DFT results

## reaction cyclo[C(CH(CH3)2)CHCH2C(CH3)CHCH]* → cymene* + H* on Ru(0001), cymene: p-cymene
rev-vdW-DF2 results
remark: not checked against measurements
surface reaction energy ΔE, each adsorbate in its own cell: -0.70 eV

## Rh(PF₃)₂* fragmentation step giving Rh(PF₃)* + PF₃* on an Rh(211) slab
optB88-vdW//rev-vdW-DF2 results
remark: this method puts whole depositions too far uphill
surface reaction energy ΔE, each adsorbate in its own cell: -0.11 eV